First-principles data

Task: estimate the BEEF-vdW result for molybdenum-site vanadium in trigonal sodium hexachloromolybdate(III) (Na3MoCl6) [P-31c, trigonal] (1 out of 4).
Answer: substitutional energy -1.35 eV

Q: What does DFT-PBEsol give for Sn_As (site 2 of 2) in rhombohedral In7P3As4 [R3, rhombohedral] (1 out of 8) (remark: doubtful)?
A: The substitutional energy is 1.37 eV.